NbRh5Pt6 (space group No. 71) | r²SCAN | total DOS at the Fermi energy calculated with SOC 1.22 per eV per atom | E_coh with spin-orbit coupling 5.55 eV per atom